Computed values

With r²SCAN, we obtain for LuCaON (P4/mmm, tetragonal) a conduction-band effective mass of 0.26 m₀.

With r²SCAN, we obtain for PbY2Th2O6 (lead yttrium thorium oxide) (I4/mmm, tetragonal) an optical transmission window width above the lowest-energy plasmon of 0.70 eV, a width of the energy window where the principal components of Re ε differ in sign of 1.56 eV, a chroma in the L*a*b* color space of 15, a lightness index L* of 40, a redness (a*) of 6 and a b* of -14.